DFT results

WMoTe₄ in Pmma, orthorhombic, nanosheet, layer count 1
functional: LDA
E_vac − E_CBM: 3.90 eV

brucite-type H₂FeO₂, nanosheet, 2-layer slab
functional: vdW-DF
E_vac − E_CBM: 1.49 eV

Ge2N2O in Cmc21, (010) surface, 11.6 Å film
functional: PBE+D3
E_vac − E_CBM: 4.74 eV

Ga3AsSb2 in P3m1, (11-20) surface, 6.4 Å film
functional: PBE
E_vac − E_CBM: 4.52 eV

HfSiC₂, slab model of the (11-20) surface, ~10 Å thick, indexed on the ordered crystal's axes, outermost Hf replaced by Ti
functional: vdW-DF-cx
E_vac − E_CBM: 3.31 eV

Ga2TeSe in P-3m1, sheet, 1 layer
functional: r2SCAN+D4
remark: doubtful
E_vac − E_CBM: 4.03 eV

CdZnSeTe in P3m1, (11-20) surface, 8.5 Å film
functional: revPBE
E_vac − E_CBM: 3.60 eV

GeSb₂Se₂Te₂ in R3m, rhombohedral, nanosheet, 2-layer slab
functional: HSE03
remark: doubtful: the step to a band edge, which was taken from another method's bands, may not hold here
E_vac − E_CBM: 5.69 eV